According to r²SCAN+rVV10//rev-vdW-DF2, cyclo[C(CH2CH3)CH2CH2CH2CH2CH2]* + * → cyclo[C(CH2CH3)CH2CH2CH2CH2CH]* + H* over Mo(111) (remark: not checked against measurements) has a reaction energy (each species adsorbed separately) of -0.63 eV.
At the r²SCAN+rVV10 level, the reaction ZnEt* → Zn* + Et* (further dissociation; following ZnEt2 → ZnEt* + Et*; the grafted Zn is bonded to three Ru of the surface) on bare Ru(0001) (1.01 nm² cell) (remark: not checked against measurements) shows a reaction energy of -0.11 eV and a reaction energy (to the product, at the best site found) of -0.26 eV.